Simulation summary

Task: estimate the HSE06 result for Mg2Cd2Zn2Te5Se (space group Pm, no. 6) (remark: doubtful: it includes the strain energy of another functional's geometry).
Answer: MgCdZnTe3–MgCdZnSe3 mixing energy (R3m endmembers as reference) -8.204 meV/atom

Q: What does HSE06 give for MgCdZnTeSe2 (space group Pm, no. 6) (remark: doubtful: it includes the strain energy of another functional's geometry)?
A: The MgCdZnTe3–MgCdZnSe3 mixing energy (R3m endmembers as reference) is 11.62 meV/atom.